{"formula": "hexagonal Co", "sg": "P6₃/mmc, no. 194", "case": "[1̄21̄0] step on the (101̄0) surface, vicinal surface: (404̄1), unreconstructed, step height: one layer, terrace width: 15.8 Å, terrace termination: short d12, edge termination: lowest PBEsol energy, min. CN: 8 (Co)", "xc": "RPBE on rescaled PBEsol geometries", "remark": "such dipoles came out smaller than the few measured ones", "step-induced dipole moment μ per edge repeat (μ > 0 lowers the work function) [D]": -0.011}